| formula | space group | case | theory | result |
|---|---|---|---|---|
| diamond cubic Si | Fd-3m | Au on Si's site next to N on Si's site, charge +1, spin 1/2, about C1 symmetry | r2SCAN on HSE06 geometries | sum of Au atomic spin populations 0.18 electrons; sum of N atomic spin populations 0.01 electrons; sum of Si atomic spin populations 0.81 electrons |
| alpha-quartz silicon(IV) oxide | - | substitutional Au on the Si site, spin-1/2 center with charge -2 and roughly C1 symmetry | HSE | sum of Au atomic spin populations 0.61 electrons; sum of O atomic spin populations 0.38 electrons; sum of Si atomic spin populations 0.01 electrons |
| beta-Si3N4 | P63/m | Au on Si's site, charge +1, spin 1, about C1 symmetry | DD-PBE0 on HSE06 geometries | sum of Au atomic spin populations 0.33 electrons; sum of N atomic spin populations 1.63 electrons; sum of Si atomic spin populations 0.04 electrons |